| crystal | space group | functional | static dielectric constant | experiment |
|---|---|---|---|---|
| Rb4WO5 | I4 | PBEsol | 8.3 | - |
| magnesium sulfide | P63mc, no. 186 | PBEsol | 6.7 | MgS (rock salt, Fm-3m): static permittivity = 11 |